rev-vdW-DF2 predicts that PbSnO2 [P4mm] has a ΔEf of -1.36 eV per atom.
PET-OMat-S (machine-learned potential) gives a neutral S-on-Ru antisite in pyrite-type RuS2 [Pa-3] (24-atom cell, Ru-rich) a formation enthalpy of 5.16 eV.
DFT (PBEsol) gives NbWTi2O8 [Immm] an atomic volume of 10.9 Å3/atom.
PBE+U predicts that neutral Co_Cu in Li4CuCoO4 [P2/m] (supercell of 40 atoms) (remark: doubtful) has a total spin moment ms of the cell of 8 μ_B.
r²SCAN+SOC predicts that As_C in MoCSi [I4mm] (1 of 9 replaced) has a density of electronic states g(E) within roughly 0.4 eV on either side of the Fermi level of 0.505 states/eV per atom.
DFT (r2SCAN) gives BaO2 [Pnma] a unit-cell parameter a of 8.601 angstrom, a b of 5.367 angstrom and a lattice parameter c of 4.331 angstrom.
LDA (VWN) gives a two-dimensional (2D) nanosheet of BiSbSTe2 [R3m] (layer count 2) a calculated electronic band gap of 0.46 eV.
DFT (PBEsol) predicts that the (010) surface of PdSeS [Pca21] (17.1 Å film) has an average nearest-neighbor distance of 2.269 angstrom, a vertical distance between the film's topmost and bottommost nuclei of 15.99 angstrom and a minimum distance between any two atoms of 2.235 angstrom.